{"formula": "rhombohedral NiCo3W2Si6", "sg": "R3m", "xc": "r2SCAN meta-GGA", "density [g/cm³]": 7.971, "mean distance to the nearest neighbour [Å]": 2.302, "lattice constant a [Å]": 3.800, "lattice constant c [Å]": 38.56, "mean distance from the W site to its 10 nearest neighbours [Å]": 2.667}